[DD-PBE0 on HSE06 geometries] cubic C (Fd-3m, #227), point defect Ag_C, charge 0, spin 3/2, about Td symmetry, nucleus: C with 4 C at 1.49 to 1.56 Å, 2.58 Å from the atom with the most spin, mean of 12 alike: A_iso(¹³C) = -4.82 MHz, ¹³C anisotropic hyperfine parameter b (A∥ = a + 2b) = 0.58 MHz, integrated spin magnetization in the atom's Voronoi volume = 0.007 electrons
[PBEsol on HSE06 geometries] 4H-SiC (P6_3mc, #186), complex formed by vanadium replacing Si and S replacing C, 4H polytype, charge +1, spin 1, on the quasi-cubic site of C and the quasi-cubic site of Si, about C3v symmetry, nucleus: C with 3 Si at 1.84 to 1.85 Å and 1 V at 1.98 Å, 1.98 Å from the atom with the most spin, mean of 3 alike: A_iso(¹³C) = -8.65 MHz, ¹³C anisotropic hyperfine parameter b (A∥ = a + 2b) = 1.73 MHz, integrated spin magnetization in the atom's Voronoi volume = 0.019 electrons